When Nb2Te (P4/nmm, tetragonal) is calculated with r²SCAN+rVV10, the ε2 at 0.5 eV excluding the intraband (Drude) term is 50, the ε2 at 0.75 eV excluding the intraband (Drude) term is 44, the ε2 at 1 eV excluding the intraband (Drude) term is 37, the ε2 at 1.25 eV excluding the intraband (Drude) term is 30, the ε2 at 1.5 eV excluding the intraband (Drude) term is 26 and the ε2 at 2 eV excluding the intraband (Drude) term is 24.
When SrIrGa3 (I4mm, tetragonal) is calculated with r2SCAN meta-GGA, the ε2 at 3 eV excluding the intraband (Drude) term is 7.0 and the ε2 at 5 eV excluding the intraband (Drude) term is 5.2.
When VWMo3 (Cmcm, orthorhombic) is calculated with r2SCAN meta-GGA, the ε2 at 3 eV excluding the intraband (Drude) term is 20 and the ε2 at 5 eV excluding the intraband (Drude) term is 19.
When Sc2C (P-3m1, trigonal) is calculated with r2SCAN meta-GGA, the ε2 at 3 eV excluding the intraband (Drude) term is 7.1 and the ε2 at 5 eV excluding the intraband (Drude) term is 5.8.
When Ti4CoRh3 (P4/mmm, tetragonal) is calculated with r2SCAN meta-GGA, the ε2 at 3 eV excluding the intraband (Drude) term is 22 and the ε2 at 5 eV excluding the intraband (Drude) term is 12.
When Ba2Mg4InGe3 (P-4m2, tetragonal) is calculated with r2SCAN meta-GGA, the ε2 at 3 eV excluding the intraband (Drude) term is 19 and the ε2 at 5 eV excluding the intraband (Drude) term is 5.5.
We ran r2SCAN meta-GGA on MoRh2Pt4 (C2/m, monoclinic) and found that its ε2 at 0.5 eV excluding the intraband (Drude) term is 167, its ε2 at 0.75 eV excluding the intraband (Drude) term is 117, its ε2 at 1 eV excluding the intraband (Drude) term is 94, its ε2 at 1.25 eV excluding the intraband (Drude) term is 70, its ε2 at 1.5 eV excluding the intraband (Drude) term is 60 and its ε2 at 2 eV excluding the intraband (Drude) term is 42.
We ran r2SCAN meta-GGA on HfZr6Zn2 (P-1, triclinic) and found that its ε2 at 3 eV excluding the intraband (Drude) term is 15 and its ε2 at 5 eV excluding the intraband (Drude) term is 7.0.
When HfTiCSb (P6_3mc, hexagonal) is calculated with r2SCAN meta-GGA, the ε2 at 3 eV excluding the intraband (Drude) term is 13 and the ε2 at 5 eV excluding the intraband (Drude) term is 11.
We ran r2SCAN meta-GGA on Ca2Ni4Ga3Sn (P-4m2, tetragonal) and found that its ε2 at 3 eV excluding the intraband (Drude) term is 8.0 and its ε2 at 5 eV excluding the intraband (Drude) term is 6.1.
We ran r2SCAN meta-GGA on MgHf2Zr3N6 (C2/m) and found that its ε2 at 3 eV excluding the intraband (Drude) term is 2.3 and its ε2 at 5 eV excluding the intraband (Drude) term is 3.8.
When Sr2Ag3Ga2 (Cmcm, orthorhombic) is calculated with r2SCAN meta-GGA, the ε2 at 3 eV excluding the intraband (Drude) term is 7.6 and the ε2 at 5 eV excluding the intraband (Drude) term is 3.5.
We ran r2SCAN meta-GGA on ScPtGaAl (Cmc2_1, orthorhombic) and found that its ε2 at 0.5 eV excluding the intraband (Drude) term is 43, its ε2 at 0.75 eV excluding the intraband (Drude) term is 29, its ε2 at 1 eV excluding the intraband (Drude) term is 25, its ε2 at 1.25 eV excluding the intraband (Drude) term is 23, its ε2 at 1.5 eV excluding the intraband (Drude) term is 29 and its ε2 at 2 eV excluding the intraband (Drude) term is 20.
When AuCu3-type UGe3 (Pm-3m, cubic) is calculated with r2SCAN meta-GGA, the ε2 at 0.5 eV excluding the intraband (Drude) term is 93, the ε2 at 0.75 eV excluding the intraband (Drude) term is 51, the ε2 at 1 eV excluding the intraband (Drude) term is 42, the ε2 at 1.25 eV excluding the intraband (Drude) term is 40, the ε2 at 1.5 eV excluding the intraband (Drude) term is 28 and the ε2 at 2 eV excluding the intraband (Drude) term is 30.
We ran r2SCAN meta-GGA on Mg6PtGa2 (P-62m, hexagonal) and found that its ε2 at 3 eV excluding the intraband (Drude) term is 11 and its ε2 at 5 eV excluding the intraband (Drude) term is 2.8.
We ran r2SCAN meta-GGA on BaSr2Zn6 (P6/mmm, hexagonal) and found that its ε2 at 3 eV excluding the intraband (Drude) term is 3.8 and its ε2 at 5 eV excluding the intraband (Drude) term is 3.5.
When Ba2RhAg (P2_1/m, monoclinic) is calculated with r2SCAN meta-GGA, the ε2 at 0.5 eV excluding the intraband (Drude) term is 32, the ε2 at 0.75 eV excluding the intraband (Drude) term is 28, the ε2 at 1 eV excluding the intraband (Drude) term is 23, the ε2 at 1.25 eV excluding the intraband (Drude) term is 20, the ε2 at 1.5 eV excluding the intraband (Drude) term is 19 and the ε2 at 2 eV excluding the intraband (Drude) term is 17.
We ran r2SCAN meta-GGA on Zr4N (Cmce) and found that its ε2 at 0.5 eV excluding the intraband (Drude) term is 45, its ε2 at 0.75 eV excluding the intraband (Drude) term is 47, its ε2 at 1 eV excluding the intraband (Drude) term is 39, its ε2 at 1.25 eV excluding the intraband (Drude) term is 32, its ε2 at 1.5 eV excluding the intraband (Drude) term is 27 and its ε2 at 2 eV excluding the intraband (Drude) term is 21.
We ran r2SCAN meta-GGA on AgAu4 (I4/m) and found that its ε2 at 3 eV excluding the intraband (Drude) term is 7.0 and its ε2 at 5 eV excluding the intraband (Drude) term is 4.4.
We ran r2SCAN meta-GGA on YMgAgZn (F-43m, cubic) and found that its ε2 at 0.5 eV excluding the intraband (Drude) term is 48, its ε2 at 0.75 eV excluding the intraband (Drude) term is 41, its ε2 at 1 eV excluding the intraband (Drude) term is 29, its ε2 at 1.25 eV excluding the intraband (Drude) term is 23, its ε2 at 1.5 eV excluding the intraband (Drude) term is 18 and its ε2 at 2 eV excluding the intraband (Drude) term is 7.2.
When Mo2CuGa5 (Cmmm) is calculated with r2SCAN meta-GGA, the ε2 at 3 eV excluding the intraband (Drude) term is 23 and the ε2 at 5 eV excluding the intraband (Drude) term is 18.
When ScMnRu2 (P4/mmm) is calculated with r2SCAN meta-GGA, the ε2 at 0.5 eV excluding the intraband (Drude) term is 65, the ε2 at 0.75 eV excluding the intraband (Drude) term is 41, the ε2 at 1 eV excluding the intraband (Drude) term is 28, the ε2 at 1.25 eV excluding the intraband (Drude) term is 26, the ε2 at 1.5 eV excluding the intraband (Drude) term is 25 and the ε2 at 2 eV excluding the intraband (Drude) term is 18.
We ran r²SCAN+rVV10 on Ba2SbAs (Cm) and found that its ε2 at 3 eV excluding the intraband (Drude) term is 8.0 and its ε2 at 5 eV excluding the intraband (Drude) term is 7.3.
When ZrNiPt2 (P4/mmm) is calculated with r2SCAN meta-GGA, the ε2 at 0.5 eV excluding the intraband (Drude) term is 4.2, the ε2 at 0.75 eV excluding the intraband (Drude) term is 5.9, the ε2 at 1 eV excluding the intraband (Drude) term is 12, the ε2 at 1.25 eV excluding the intraband (Drude) term is 25, the ε2 at 1.5 eV excluding the intraband (Drude) term is 41 and the ε2 at 2 eV excluding the intraband (Drude) term is 37.
We ran r2SCAN meta-GGA on Ti2CoGe2 (C2/m, monoclinic) and found that its ε2 at 0.5 eV excluding the intraband (Drude) term is 50, its ε2 at 0.75 eV excluding the intraband (Drude) term is 48, its ε2 at 1 eV excluding the intraband (Drude) term is 32, its ε2 at 1.25 eV excluding the intraband (Drude) term is 28, its ε2 at 1.5 eV excluding the intraband (Drude) term is 26 and its ε2 at 2 eV excluding the intraband (Drude) term is 20.
When Ti3Fe2Ag (P4/mmm, tetragonal) is calculated with r2SCAN meta-GGA, the ε2 at 0.5 eV excluding the intraband (Drude) term is 79, the ε2 at 0.75 eV excluding the intraband (Drude) term is 53, the ε2 at 1 eV excluding the intraband (Drude) term is 33, the ε2 at 1.25 eV excluding the intraband (Drude) term is 24, the ε2 at 1.5 eV excluding the intraband (Drude) term is 23 and the ε2 at 2 eV excluding the intraband (Drude) term is 19.
We ran r2SCAN meta-GGA on RhTaO4 (Cmmm) and found that its ε2 at 0.5 eV excluding the intraband (Drude) term is 0.03, its ε2 at 0.75 eV excluding the intraband (Drude) term is 0.04, its ε2 at 1 eV excluding the intraband (Drude) term is 0.17, its ε2 at 1.25 eV excluding the intraband (Drude) term is 0.49, its ε2 at 1.5 eV excluding the intraband (Drude) term is 1.6 and its ε2 at 2 eV excluding the intraband (Drude) term is 2.5.
When SrIn4Ga2 (Cmmm, orthorhombic) is calculated with r2SCAN meta-GGA, the ε2 at 0.5 eV excluding the intraband (Drude) term is 106, the ε2 at 0.75 eV excluding the intraband (Drude) term is 69, the ε2 at 1 eV excluding the intraband (Drude) term is 53, the ε2 at 1.25 eV excluding the intraband (Drude) term is 46, the ε2 at 1.5 eV excluding the intraband (Drude) term is 41 and the ε2 at 2 eV excluding the intraband (Drude) term is 25.
When LiMgHf2Rh4 (R-3m) is calculated with r2SCAN meta-GGA, the ε2 at 3 eV excluding the intraband (Drude) term is 11 and the ε2 at 5 eV excluding the intraband (Drude) term is 12.
We ran r2SCAN meta-GGA on Y2Ru3Si (P6_3/mmc, hexagonal) and found that its ε2 at 3 eV excluding the intraband (Drude) term is 15 and its ε2 at 5 eV excluding the intraband (Drude) term is 7.7.
When Mg5ZnSn (P4/mmm, tetragonal) is calculated with r2SCAN meta-GGA, the ε2 at 3 eV excluding the intraband (Drude) term is 12 and the ε2 at 5 eV excluding the intraband (Drude) term is 1.8.
We ran r2SCAN meta-GGA on Ca4ScSn3 (I4/mcm) and found that its ε2 at 3 eV excluding the intraband (Drude) term is 12 and its ε2 at 5 eV excluding the intraband (Drude) term is 7.1.